Computed values

| Compound | System | Theory | Remark | E_form in charge state q = 0, referenced to the as-built neutral configuration [eV] |
|---|---|---|---|---|
| a regular Si atom (as a self-trapping site) near the interface of HfO2/SiO2 on Si(110) | 1.6 Å into the amorphous SiO2 from interface 3, the second interface of SiO2 with HfO2, at a site bonded to 4 O, Fermi level at the VBM of Si | HISS | one site in one model; not checked against measurements | 0.00 |